Simulation summary

## SrCaCu2As2 [P-3m1], +0.75% uniaxial strain along [0001]
DFT-PBEsol results
density of states within about 0.2 eV of the Fermi level: 0.129 states/eV per atom
energy relative to the unstrained cell: 0.146 meV/atom
uniaxial stress, positive in tension: 0.552 GPa

## AuInSc<sub>2</sub>Se<sub>4</sub> [P2/m, #10]
DFT (r2SCAN) results
density of states within about 0.2 eV of the Fermi level: 0.074 states/eV per atom

## AgAu<sub>15</sub>Sn<sub>4</sub> [P4/mmm, #123]
hybrid DFT (HSE06) results
formation energy: 0.0 eV/atom

## Ni<sub>2</sub>TaZn [P4/mmm, #123], on the lattice of MgTaNi2
hybrid DFT (HSE06) results
density of states within about 0.2 eV of the Fermi level: 0.315 states/eV per atom
mean Fermi velocity: 6.172 10⁵ m/s